First-principles data

Q: What does HSE06 (relaxed in HSE06) give for H interstitial in amorphous In-Ga-Zn-O (In:Ga:Zn = 2:1:1) (171-atom sample no. 8) (remark: a learned potential made the glass; not checked against measurements; the RPA puts such levels lower in energy)?
A: The charge transition level ε(+1/-1) below the CBM using the lowest-energy site of each charge state (-1 state restricted to the hydride) is -1.08 eV and the trap depth below EC of the (+1/-1) level, with the energetically preferred site taken for each charge is -0.62 eV.